At the HSE06 (partly with r²SCAN force constants) + T-matrix and Boltzmann transport level, a Mn$_\text{Si}$ center in 4H-SiC (4H polytype, quasi-cubic (k) Si site, charge -1, 4 unpaired electrons, no free-carrier scattering, 1e20 defects/cm³) (remark: the same calculation in r2SCAN missed its lab check on dopants that give free carriers; the defect's scattering is probably a little low; leaves out scattering by the defect's spin or reorientation; rough, as its electronic state depends on the k-points) shows a mean defect-induced phonon scattering rate at 2 THz of 0.76 ns⁻¹, a mean defect-induced phonon scattering rate at 3 THz of 4.9 ns⁻¹, a mean defect-induced phonon scattering rate at 4 THz of 30 ns⁻¹, a mean defect-induced phonon scattering rate at 6 THz of 260 ns⁻¹, a mean defect-induced phonon scattering rate at 8 THz of 140 ns⁻¹ and a mean defect-induced phonon scattering rate at 12 THz of 100 ns⁻¹.
At the LAK on r²SCAN geometries level, an O atom (bonded to 2 In and 2 Zn; 3.31 Å from the defect) at an O vacancy (charge +2; the missing O was bonded to 3 In and 1 Zn; nearest metals In at 2.5 Å, In at 2.6 Å, Zn at 2.7 Å, In at 2.9 Å and In at 3.4 Å) in non-crystalline In–Ga–Zn oxide with [In]:[Ga]:[Zn] = 3:1:1 (remark: such values missed their lab check; a learned potential made the glass; the sign means little, as η is near 1) shows a C_Q (e²qQ/h) of ¹⁷O of 1.99 MHz.
At the BEEF-vdW on rev-vdW-DF2 geometries level, an ordered monolayer of the thiol C18H38S (R-SH → RS* + ½ H2, R = octadecyl) on bare (0001)-oriented cobalt surface (5.44 molecules per nm², 2 per cell) (remark: not checked against measurements) shows a SAM formation energy per molecule vs the unfunctionalized surface and gas-phase precursor (negative if exothermic) of -2.34 eV and a Φ$_{bare}$ of 5.14 eV.
According to RPBE on r²SCAN geometries, zinc in place of an molybdenum atom in amorphous Mo$_2$C (mean over sites) (remark: not checked against measurements; a learned potential made the glass) has a site-substitution energy against elemental bulk Zn and Mo of 0.75 eV.
According to DFT (PBEsol), the band of the O-H stretch of weakly hydrogen-bonded OH bonded to Ga (one mode per cell) at the reacting site before the step O-H* + AlMe3 → O-AlMe2* + CH4 on amorphous InGaZnO$_4$ with a surface OH density of 6.9 nm⁻² (1.2 nm² cell) (remark: such values missed their lab check in r2SCAN+rVV10; one small patch, and a learned potential made the glass) has an ω$_{harm}$ of 3478 1/cm.
At the r²SCAN with half a core hole level, the O atom (of those within 4 Å) whose 1s level changes most at an O vacancy (charge +2) in amorphous indium zinc oxide with an atomic In:Zn ratio of 1:1 (remark: such values missed their lab check; a learned potential made the glass; some sites aren't minima in HSE06; some sites include a lasting rearrangement of the glass) shows a ⟨ΔE$_{centroid}$⟩ (O K-edge XAS, same atom with defect minus without, mean over the 8 sites bonded to 3 In and 1 Zn) of -0.19 eV and a ⟨ΔE$_{centroid}$⟩ (O K-edge XAS, same atom with defect minus without, mean over the 6 sites bonded to 1 In and 3 Zn) of -0.03 eV.
At the transition-state theory with Eckart tunneling on ωB97M-V//ωB97X-D3(BJ) level, the gas-phase ligand exchange Ir(cod)Cp + Al(CH3)3 → Ir(CH3)(cod) + Al(CH3)2Cp (cod: 1,5-cyclooctadiene) (remark: not checked against measurements; in ωB97M-V at 300 °C it's limited by the products' separation, so only an upper bound; part of the path wasn't followed, so the barrier may be higher) shows a log₁₀ reaction probability per collision (100 °C, high-pressure limit) of -24.3, a log₁₀ reaction probability per collision (200 °C, high-pressure limit) of -18.9, a log₁₀ reaction probability per collision (300 °C, high-pressure limit) of -15.4 and a log₁₀ reaction probability per collision (400 °C, high-pressure limit) of -12.9.
According to B3LYP-D4/C-PCM, the second transition state in the aqueous cleavage of the Si-O bond of SiH(CH3)2-OSiH3 (a cluster model of a silylated oxide or low-k film) by F⁻ (3 further explicit waters, etchant at 1 mol/L, associative path; at this point: Si-O breaks) has a r(Si–O_leaving) of 2.847 Å and a magnitude of the imaginary wavenumber of 42 1/cm.